First-principles data

| Compound | Symmetry | System | Method | Remark | Result |
|---|---|---|---|---|---|
| monoclinic MoCrAs$_{2}$P$_{2}$ | Cm, no. 8 | - | PET-OMat-S (machine-learned potential) | - | shear modulus (VRH average) 91.41 GPa; Young's modulus (Voigt–Reuss–Hill average) 225.0 GPa; maximum zone-centre phonon frequency ω$_{max}$ of the modelled cell 387.7 cm^-1; enthalpy of mixing ΔH$_{mix}$ from the Cm end members MoCrAs$_{4}$ and MoCrP$_{4}$ 12.29 meV per atom; Voigt-Reuss-Hill Poisson ratio ν$_{VRH}$ 0.231; polycrystalline P-wave velocity 6.264 km s⁻¹ |
| monoclinic La$_{2}$NiZnO$_{6}$ | C2/m, no. 12 | neutral point defect H$_\text{i}$, 40-atom simulation cell | DD-r²SCANH | doubtful | computed largest gap near E$_{F}$ 1.217 eV |
| WTiO4 | P21212 | (100) surface, 4.6 Å film | DFT (r2SCAN) | - | computed smallest direct gap 0.581 eV |
| orthorhombic BaSi$_{6}$ | Cmcm, no. 63 | neutral point defect V$_\text{Si}$ (site 2 of 3), 28-atom simulation cell | DFT-PBEsol | doubtful: it relaxed to a cell whose proportions differ from the given one's by over 8% | electronic DOS in a window of about ±0.4 eV centered on the Fermi energy 0.262 states/eV per atom |
| Ga3AlN2As2 | Pm | neutral Al vacancy, 32-atom cell | r²SCAN+SOC | - | electronic DOS in a window of about ±0.4 eV centered on the Fermi energy 0.139 states/eV per atom |
| Mo2AlC | R3m | (11-20) surface, 7.5 Å film | hybrid DFT (HSE06) | doubtful: it includes the strain energy of another functional's geometry | specific surface energy 2.63 J/m² |
| Ga8As3Sb5 | Amm2 | neutral Ga-on-As antisite (site 2 of 2), 32-atom cell, from the pure elements | DFT (r2SCAN) | - | E$_{f}$ 1.69 eV |
| Al3BAsP3 | Cm | - | GW (G₀W₀@r²SCAN) | - | computed bandgap 2.01 eV |